DFT results

Formula; Space group; System; Theory; Lowest zone-center optical phonon frequency (negative if imaginary) [cm-1]
cubic Cs2NaAlF6; Fm-3m; +2% biaxial strain in the (001) plane; PBEsol; 77.10
tetragonal ordered Mg0.25Zn0.75O; P-4m2; -; r2SCAN; 104.8